Q: What does vdW-DF give for SnSi3CGe3 [Cm]?
A: The hole conductivity effective mass (directional harmonic mean) is 0.196 mₑ.

Q: What does DFT (r2SCAN) give for Cu_{Ni} (next to 4 Fe, 2 Ni, 3 Pd and 3 Pt) in monoclinic Fe3Pt2Pd3Ni4 [P2/m] (12.5% Cu)?
A: The DOS near EF (about ±0.4 eV) is 0.627 states/eV per atom, the DOS spin polarization near EF is -52.72 %, the net magnetic moment of the simulation cell (spin only) is 29.23 μB and the maximum local spin moment is 3.405 μB.